Simulation summary

When NH3 adsorbed on Ru(10-15) precovered with 1.8 (Cp) per nm² (1.69 nm² cell) is calculated with RPBE//rev-vdW-DF2 (remark: the same calculation in rev-vdW-DF2 missed its lab check on clean surfaces; the clean surface's cell may differ in width), the ΔΔE_ads vs. clean surface (positive = weaker binding) is 0.44 eV. When Ta(CH3)(NH)Cl* decomposition to Ta(NH)Cl* and CH3* over the N-terminated (10-11) facet of epsilon-TaN is calculated with rev-vdW-DF2 (remark: this method puts whole depositions too far uphill), the ΔE of reaction with adsorbates at infinite separation is 0.26 eV. When the band of the antisymmetric C-H stretch of CH3 bonded to O (6 modes per cell) at the reacting site after the step Si-H* + Hf(OMe)4 → Si-Hf(OMe)3* + MeOH on H-passivated Si(100)-2×1 surface made up of H–Si–Si–H dimers (1.2 nm² supercell) is calculated with r2SCAN+rVV10 (remark: not checked against measurements; the product may have lower forms), the IR intensity per cell from the dynamic dipole normal to the surface is 60 km/mol. When V_As–B_Ga in GaAs (total spin moment of 1 μB in the 0 charge state and 0 μB in the -1 charge state, with a metastable structure in the 0 charge state) is calculated with DD-r2SCAN (remark: the same atoms are lower as another defect; a lower electronic state was found; the pair isn't bound at some charges; one vibration describes it poorly; the carrier moves to other atoms on the way, and a lower barrier may exist; such barriers missed their lab check, and real ones can be far lower), the ΔEb for hole capture, q = -1 (classical, from potential energy curves along the configuration coordinate) is 1.22 eV and the hole capture barrier from Marcus theory (initial charge state -1) is 0.13 eV. We ran HSE06+D3(BJ)//r2SCAN+rVV10 on a cluster of 6 ruthenium atoms on the (101) face of α-cristobalite SiO2 bearing 4.9 NH2 groups per square nanometer (unreacted with the surface) (remark: the same calculation in r2SCAN+rVV10 missed its lab check; an atom lies within the surface; may include a change of the surface itself; the two forms lie at unlike depths, so it's no preference of shape; the program warned about an electronic state; the flat form may be barely stable, or a saddle; the surface is metastable, as it has a lower form; the flat form isn't level) and found that its E(heaped or upright) − E(flat-lying) is -4.23 eV. We ran rev-vdW-DF2 on AlH(CH3)2 adsorbed on Al/Ni-terminated NiAl(110) precovered with 22.4 Ni per nm² (0.94 nm² cell) (remark: this method missed its lab check on clean surfaces; the surface itself rearranges; the program warned about an electronic state; the layer rearranges into a higher form than its reference, and a lower one may exist; an adsorbed state may be short-lived; it may split as it lands) and found that its binding energy to the surface (negative if bound) is -2.73 eV and its ΔΔE_ads vs. clean surface (positive = weaker binding) is -0.95 eV. We ran r2SCAN on an O atom (bonded to 1 In and 3 Zn; 3.14 Å from the defect) at an O vacancy (charge +2; the missing O was bonded to 2 In and 2 Zn; nearest metals Zn at 2.4 Å, In at 2.5 Å, Zn at 2.7 Å, In at 2.8 Å and Zn at 2.9 Å) in amorphous indium-zinc oxide (1:1 In:Zn) (remark: not checked against measurements; a learned potential made the glass; without the cell's charged background, about 0.2 eV higher per unit of positive charge; with the core hole its sign may differ) and found that its initial-state O 1s core-level binding energy shift relative to the O average in the defect-free film is -0.28 eV and its defect-induced initial-state shift in the O 1s binding energy of the same atom is 0.02 eV. When the reaction Ir(CH2CCH2)* → Ir* + CH2CCH2* on Si-terminated IrSi(011) (axes b < a < c) precovered with 16.5 Si per nm² (1.57 nm² cell) is calculated with rev-vdW-DF2 (remark: the surface itself rearranges; the barrier may be too low, as DFT didn't follow the whole path), the stretched Ir-C bond length in the TS geometry (bond breaking) is 3.09 angstrom, the ν_imag of the transition state (magnitude, slab frozen) is 121 1/cm, the net Bader charge of the adsorbate at the transition state is -2.29 e and the zero-point energy correction to the forward activation energy is -0.08 eV.